Simulation summary

formula & space group & theory & result \\
\hline
Cu$_6$AsSe$_2$ & #15 & r2SCAN & plasma frequency 2.50 eV; root mean square (RMS) electron velocity on the Fermi surface 2.89 ×10⁵ m/s; product of electrical resistivity ρ and carrier mean free path λ 25.4 ×10⁻¹⁶ Ω m²; minimum plasma frequency 1.99 eV; largest principal value of ω$_p$ 3.03 eV; ρ × λ (best axis) 18.2 ×10⁻¹⁶ Ω m² \\
TlH$_3$F$_4$ & #167 & r2SCAN+SOC & energy separation of the spin-split valence bands 0.00 meV; linear spin-splitting coefficient for holes 0.00 eV Å; spin-orbit-induced spin splitting in the conduction band 0.00 meV; spin-splitting parameter α of the conduction band 0.00 eV Å \\
Ni$_4$Pd$_2$Pt$_3$ & #12 & r2SCAN & 3d orbital population per Ni atom (occupied states) 8.7; DOS-weighted average of E − E$_F$ over occupied Ni 3d states -2.11 eV; 4d orbital population per Pd atom (occupied states) 9.3; DOS-weighted average of E − E$_F$ over occupied Pd 4d states -3.17 eV; 5d orbital population per Pt atom (occupied states) 9.0; DOS-weighted average of E − E$_F$ over occupied Pt 5d states -3.65 eV \\
SrCr$_6$Ge$_6$ & #38 & r2SCAN & mean Sr Bader volume 16.3 Å³; mean Cr Bader volume 12.8 Å³; mean Ge Bader volume 20.5 Å³ \\
SmRu2B2 & Fddd & r2SCAN & incompressibility 188 GPa \\
Nb$_3$MoRu & #63 & r2SCAN & volume-normalized absorption cross section of a small nanosphere in water (400–700 nm) 8.3 μm²/μm³; volume-normalized absorption cross section of a small nanosphere in water (700–1350 nm) 3.0 μm²/μm³ \\
La2PdCu2 & C2/m & r2SCAN & d$_{NN}$(Cu–Cu) 2.42 Å; shortest Pd–Cu distance 2.57 Å; shortest La–Pd distance 3.02 Å \\
wurtzite gallium phosphide & - & r2SCAN & ΔE(VB1–VB2) 0.00 eV \\